DFT results

amorphous In-Zn oxide (In:Zn = 2:1), In atom (bonded to 5 O; 3.95 Å from the defect) at an O vacancy holding one H (charge +1; as H on metal; the missing O was bonded to 3 In and 1 Zn; nearest metals Zn at 2.0 Å, In at 2.1 Å, In at 2.2 Å, In at 2.8 Å and In at 3.5 Å) by r2SCAN meta-GGA (remark: such values missed their lab check, which had only other elements; a learned potential made the glass) => ¹¹⁵In NMR quadrupolar coupling parameter C_Q 178 MHz, asymmetry ηQ of the quadrupole coupling tensor 0.40
amorphous In-Ga oxide (In:Ga = 2:1), In atom (bonded to 6 O; 3.49 Å from the defect) at interstitial H (charge -1; as a hydroxyl; nearest metals Ga at 2.3 Å, In at 2.4 Å, In at 2.5 Å, In at 2.7 Å and In at 2.8 Å) by HSE06 on r2SCAN geometries (remark: such values missed their lab check, which had only other elements; a learned potential made the glass; it may ionize in a larger cell; metals trap two of the electrons, and in HSE06 such forms are almost never as stable as charge +1) => ¹¹⁵In NMR quadrupolar coupling parameter C_Q -215 MHz
amorphous indium zinc oxide with an atomic In:Zn ratio of 5:1, In atom (bonded to 5 O at 2.05 to 2.30 Å), defect-free quenched configuration #3 by r2SCAN with semicore states (remark: such values missed their lab check, which had only other elements; a learned potential made the glass) => ¹¹⁵In NMR quadrupolar coupling parameter C_Q -209 MHz
amorphous In-Ga-Zn oxide (In:Ga:Zn = 3:1:1), In atom (bonded to 5 O; 3.84 Å from the defect) at an O vacancy (charge +2; the missing O was bonded to 1 In, 1 Ga and 1 Zn; nearest metals In at 2.1 Å, Ga at 2.1 Å, Zn at 2.4 Å, In at 3.2 Å and Ga at 3.3 Å) by r2SCAN meta-GGA (remark: such values missed their lab check, which had only other elements; a learned potential made the glass) => ¹¹⁵In NMR quadrupolar coupling parameter C_Q -121 MHz, asymmetry ηQ of the quadrupole coupling tensor 0.35
amorphous indium gallium oxide with an atomic In:Ga ratio of 1:1, In atom (bonded to 6 O; to 5 O without the defect; 3.65 Å from the defect) at an O vacancy with one H 2.1 Å away (charge -1; as H on metal; the missing O was bonded to 3 Ga; the metals nearest to the vacant site are Ga at 1.7 Å, In at 1.7 Å, Ga at 2.7 Å, Ga at 3.3 Å and Ga at 3.4 Å) by LAK on r2SCAN geometries (remark: such values missed their lab check, which had only other elements; a learned potential made the glass; metals trap two of the electrons, and in HSE06 such forms are almost never as stable as charge +1; includes a lasting rearrangement of the glass) => ¹¹⁵In NMR quadrupolar coupling parameter C_Q 154 MHz
low-density a-InGaZnO4 model with ρ = 5.53 g·cm⁻³, In atom (bonded to 5 O; 2.53 Å from the defect) at interstitial H (charge +1; as a hydroxyl; nearest metals In at 2.5 Å, In at 2.6 Å, Ga at 2.9 Å, In at 3.2 Å and In at 3.5 Å) by r2SCAN meta-GGA (remark: such values missed their lab check, which had only other elements; a learned potential made the glass) => ¹¹⁵In NMR quadrupolar coupling parameter C_Q 334 MHz, asymmetry ηQ of the quadrupole coupling tensor 0.44
amorphous indium gallium oxide with an atomic In:Ga ratio of 1:5, In atom (bonded to 6 O; 4.00 Å from the defect) at an O vacancy holding one H (charge -1; as H on metal; the missing O was bonded to 3 Ga; nearest metals Ga at 1.6 Å, Ga at 1.8 Å, Ga at 2.5 Å, Ga at 3.4 Å and Ga at 3.6 Å) by LAK on r2SCAN geometries (remark: such values missed their lab check, which had only other elements; a learned potential made the glass; metals trap two of the electrons, and in HSE06 such forms are almost never as stable as charge +1; the sign means little, as η is near 1) => ¹¹⁵In NMR quadrupolar coupling parameter C_Q 209 MHz
amorphous In-Ga oxide (In:Ga = 3:1), In atom (neighbours O at 2.07, 2.11, 2.22 and 2.32 Å; H at 1.97 Å; nearest metal In at 3.33 Å; 1.97 Å from the defect) at an O vacancy holding one H (charge -1; as H on metal; the missing O was bonded to 4 In; nearest metals In at 2.0 Å, In at 2.3 Å, In at 2.3 Å, In at 2.3 Å and In at 3.6 Å) by r2SCAN meta-GGA (remark: such values missed their lab check, which had only other elements; a learned potential made the glass; it may ionize in a larger cell; metals trap two of the electrons, and in HSE06 such forms are almost never as stable as charge +1) => ¹¹⁵In NMR quadrupolar coupling parameter C_Q 235 MHz, asymmetry ηQ of the quadrupole coupling tensor 0.82